PET-OMAD-S (machine-learned potential) run on Cd3MgSTe3 (R3m) finished: K_0 = 42 GPa
PBEsol run on monoclinic Hg2Cu3 (C2/m) finished: K_0 = 119 GPa
PBEsol run on Cd3Zn2S4Te (Imm2) finished: K_0 = 60 GPa
SevenNet-l3i5 (machine-learned potential) run on AgCu7 (P4/mmm) finished: K_0 = 136 GPa
PBEsol run on tetragonal Mg2PtAg (P4/mmm) finished: K_0 = 101 GPa
MACE-MPA-0 (machine-learned potential) run on tetragonal WZnAl2 (I4/mmm) finished: K_0 = 149 GPa
PET-OMAD-S (machine-learned potential) run on monoclinic V6C5 (C2/m) finished: K_0 = 244 GPa
PBEsol run on rhombohedral LiLaS2 (R-3m) finished: K_0 = 46 GPa
PET-MAD-S 1.6 (machine-learned potential) run on orthorhombic Zn2CdSe2Te (Cmc21) finished: K_0 = 51 GPa
PET-OMAD-S (machine-learned potential) run on tetragonal RhGe2 (I4/mcm) finished: K_0 = 140 GPa
LDA run on zinc-blende CdS (F-43m) finished: K_0 = 64 GPa [measured: CdS (greenockite, P63mc): bulk modulus 60.7 GPa (single crystal, 298 K, adiabatic, constant electric field)]
PBEsol run on orthorhombic La2Br4ICl (Amm2) finished: K_0 = 14 GPa
MACE-MPA-0 (machine-learned potential) run on hexagonal Nb3CoAl3Si2 (P-62m) finished: K_0 = 189 GPa
PBEsol run on monoclinic YSc3Ge4 (Cm) finished: K_0 = 95 GPa
PET-OMat-S (machine-learned potential) run on monoclinic Y6In3PN2 (C2/m) finished: K_0 = 71 GPa
PBEsol run on monoclinic W3SiGe5 (C2) finished: K_0 = 195 GPa
PBEsol run on CdZr3N (Pmmm) finished: K_0 = 121 GPa
PET-OMat-S (machine-learned potential) run on trigonal ordered Zn0.625Hg0.375S (P3m1) finished: K_0 = 59 GPa
PET-MAD-S 1.6 (machine-learned potential) run on CsBeAs (P-6m2) finished: K_0 = 38 GPa
PBEsol run on rhombohedral TiW6 (R-3m) finished: K_0 = 291 GPa
HSE06 run on TaNb5 (Cmmm) finished: K_0 = 186 GPa
PET-OMat-S (machine-learned potential) run on hexagonal NbPt3 (P63/mmc) finished: K_0 = 237 GPa
rVV10 run on Ni2GeO6 (C2/m) finished: K_0 = 79 GPa
MACE-MPA-0 (machine-learned potential) run on monoclinic Ti2CrMn2Fe (C2/m) finished: K_0 = 176 GPa
PET-MAD-S 1.6 (machine-learned potential) run on rhombohedral In4Al3P4Bi3 (R3m) finished: K_0 = 54 GPa
PET-OMat-S (machine-learned potential) run on orthorhombic Sc2ZrAgCu2Al3 (Amm2) finished: K_0 = 97 GPa
PET-OMat-S (machine-learned potential) run on orthorhombic Hf2MnN (Cmcm) finished: K_0 = 144 GPa
SevenNet-l3i5 (machine-learned potential) run on rhombohedral Rb2InBiCl6 (R3) finished: K_0 = 15 GPa
rVV10 run on trigonal ordered NbSe1.75S0.25 (P3m1) finished: K_0 = 43 GPa
SevenNet-0+D3(BJ) (machine-learned potential) run on SiSbH (P3m1) finished: K_0 = 26 GPa
SG4 run on rhombohedral In2GaB6 (R-3m) finished: K_0 = 140 GPa
PBEsol run on tetragonal Ba2SrNa (P4mm) finished: K_0 = 9 GPa